Calculated properties

| Crystal | Space group | System | Method | Theoretical band gap [eV] | experimental value |
|---|---|---|---|---|---|
| tetragonal Li2TeO4 (lithium tellurate) | #91 | - | HSE06 hybrid DFT | 4.2 | - |
| Co5 Fe6 Ni1 | - | (10-10)-oriented film, t_film ≈ 10 Å, surface ∥ parent {211}_cubic, outermost Fe → Pt | HSE12s | 0.0 | - |
| rhombohedral Cu1 S6 Sc5 Se2 | #160 | - | mBEEF | 1.4 | - |
| cubic I1 K2 O6 Y1 (110) surface | #225 | t_film = 5.8 Å | HSE12 | 4.2 | - |
| Y5Bi4Se | I4/m | (100) surface, 14.5 Å film | vdW-DF-cx | 0.0 | - |
| Ni5Ge | - | (100) film, about 11 Å thick, with Pd for the outermost Ni | GGA-PBEsol | 0.0 | - |
| berndtite (tin disulfide) | #164 | freestanding sheet, 3-layer slab | rev-vdW-DF2 | 1.4 | SnS2 (P-3m1): band gap 2.27 eV (monolayer) |
| triclinic Ba1 Si1 Te3 (100) surface | #2 | t_film = 16.9 Å | SCAN+rVV10 | 1.4 | - |